DFT results

[MACE-MPA-0 (machine-learned potential)] SiSmZn [P4/nmm]: B_0 = 75 GPa